Simulation summary

hexagonal Sn₃Ni₂IrLa₃ [P-62m] was studied in TM (remark: doubtful: it includes the strain energy of another functional's geometry), where its E_form equals -0.74 eV atom⁻¹. Within HSE, the (11-20) surface of Ti4AlGeN2 [P-6m2] (6.0 Å film) is found to have a DOS within ~0.2 eV of EF of 0.349 states/eV per atom. Within PET-OMat-S (machine-learned potential), Ta2NbRu2Cu [P4mm] (remark: doubtful: it relaxed to a cell whose proportions differ from the given one's by over 8%) is found to have an E_form of -0.14 eV atom⁻¹. Within r²SCAN, CoPTe [Pmn21] is found to have a cell volume per atom of 17.0 A^3/atom. Within r²SCAN, a neutral vacant arsenic site (VAs) (site 2 of 5) in monoclinic Ga₄In₂As₅Sb [Pm] (48-atom supercell) is found to have an average outward displacement of the defect's nearest neighbors of -0.405 angstrom and a greatest distance moved by any host atom of 1.389 angstrom. Within r²SCAN, a film, in (110) orientation, of Au₈Sb (thickness ≈ 13 Å, Ag substituted for the outermost Au) is found to have a calculated bandgap of 0.00 eV. A zinc dopant on an aluminum site (ZnAl) in Rh2O3(II)-type aluminum(III) oxide (sublattice concentration 1/16) was studied in AM05 (remark: doubtful: it includes the strain energy of another functional's geometry), where its substitutional energy equals 5.47 eV. Within HSE, a (100) film of Hf3Si (about 11 Å thick, with Ti for the outermost Hf) is found to have a magnetization M of 0.05 Bohr magnetons per atom. the monoclinic AlCu₅Ni₂Pt₂ (100) surface [C2] (film thickness 8.4 Å) was studied in r²SCAN, where its electron work function equals 4.97 eV. the tetragonal CaSr₅ (101) surface [P4/mmm] (film thickness 13.2 Å) was studied in r²SCAN, where its calculated bandgap equals 0.00 eV. The (010) surface of Co2P2O7 [P21/c] (14.5 Å film) was studied in HSE (remark: not the ground state), where its calculated bandgap equals 4.49 eV. trigonal Ru₃Nb₂Ti [P-3m1] was studied in SevenNet-l3i5 (machine-learned potential), where its cell volume per atom equals 15.7 A^3/atom.